Calculated properties

Co2 Ge1 O5 (space group C2/c) by r²SCAN+U → density 6.40 g/cm³, signed distance to the hull of all other phases (positive above) 83 meV atom⁻¹
W2Si (space group Fddd) by r2SCAN meta-GGA → density 15.21 g/cm³, signed distance to the hull of all other phases (positive above) -1 meV atom⁻¹, E_coh 7.03 eV atom⁻¹, total DOS at the Fermi energy 0.39 per eV per atom
Ir1 O4 Y1 (space group Pc) by r2SCAN meta-GGA → max. atomic moment 0.68 μB, magnetization 0.00 T, energy by which FM order is favored over the best competing order -27.1 meV per magnetic atom
Mo2 O5 Sn1 (space group Pmmm) by r²SCAN+rVV10 → net spin moment 0.00 μB per atom
Sn2VO4F (space group Pbca) by r²SCAN+rVV10 (remark: the magnetic order is undecided) → net spin moment 0.00 μB per atom
Al1 Ba1 Sn3 (space group C2/m) by r2SCAN meta-GGA → density 5.54 g/cm³, signed distance to the hull of all other phases (positive above) 0 meV atom⁻¹, E_coh 3.50 eV atom⁻¹, total DOS at the Fermi energy 0.10 per eV per atom
Ga3 O4 (space group R3m) by r2SCAN meta-GGA → volume 11.7 Å3/atom
As1 Sb3 Th3 (space group R3c) by HSE06 hybrid DFT → theoretical minimum direct band gap 0.51 eV, theoretical fundamental gap including spin–orbit effects 0.11 eV
Fe7Si (space group Pm-3) by r2SCAN meta-GGA → density 7.37 g/cm³, signed distance to the hull of all other phases (positive above) 79 meV atom⁻¹, E_coh 4.71 eV atom⁻¹, total DOS at the Fermi energy 0.64 per eV per atom; vs expt.: Fe7Si (phase not stated): density = 7.49 g/cm³ (initial density of shock-wave samples)
B2 Fe1 O6 Ti1 (space group P2/c) by r²SCAN+U → max. atomic moment 3.42 μB, magnetization 0.00 T, energy by which FM order is favored over the best competing order -17 meV per magnetic atom
Bi4 Sc1 Si1 (space group P21/m) by r²SCAN+rVV10 → density 9.12 g/cm³, signed distance to the hull of all other phases (positive above) 176 meV atom⁻¹, E_coh 3.32 eV atom⁻¹, total DOS at the Fermi energy 0.43 per eV per atom
Al1 Fe2 Mn1 (space group I4/mmm), (110) surface plane by r2SCAN meta-GGA → E_surf 2.10 J/m²